Calculated properties

r2SCAN meta-GGA gives GaAuSr2N (P21/m) an absorption of a small sphere in water (400 to 700 nm) of 25 μm²/μm³ and an absorption of a small sphere in water (700 to 1350 nm) of 11 μm²/μm³.

r2SCAN meta-GGA predicts that ZnPt2Mg8 (Immm) has an absorption of a small sphere in water (400 to 700 nm) of 16 μm²/μm³ and an absorption of a small sphere in water (700 to 1350 nm) of 3.6 μm²/μm³.

r2SCAN meta-GGA gives SnNbHf2 (P4/mmm) an absorption of a small sphere in water (400 to 700 nm) of 12 μm²/μm³ and an absorption of a small sphere in water (700 to 1350 nm) of 5.0 μm²/μm³.

r2SCAN meta-GGA predicts that AgPd2Nb (P4/mmm) has an absorption of a small sphere in water (400 to 700 nm) of 15 μm²/μm³ and an absorption of a small sphere in water (700 to 1350 nm) of 4.5 μm²/μm³.

r2SCAN meta-GGA predicts that SrLa2Cu2 (P4/mbm) has an absorption of a small sphere in water (400 to 700 nm) of 30 μm²/μm³ and an absorption of a small sphere in water (700 to 1350 nm) of 5.5 μm²/μm³.

r2SCAN meta-GGA predicts that In2Pt3Sr (P6/mmm) has an absorption of a small sphere in water (400 to 700 nm) of 28 μm²/μm³ and an absorption of a small sphere in water (700 to 1350 nm) of 4.0 μm²/μm³.

r2SCAN meta-GGA gives Mo2Er2C3 (C2/m) an absorption of a small sphere in water (400 to 700 nm) of 14 μm²/μm³ and an absorption of a small sphere in water (700 to 1350 nm) of 6.2 μm²/μm³.

r²SCAN+rVV10 gives HgAs2 (C2/m) an absorption of a small sphere in water (400 to 700 nm) of 7.0 μm²/μm³ and an absorption of a small sphere in water (700 to 1350 nm) of 0.93 μm²/μm³.